GGA-PBEsol gives VAlO$_{3}$ (R$\bar{3}$, No. 148) a formation enthalpy of -2.67 eV/atom.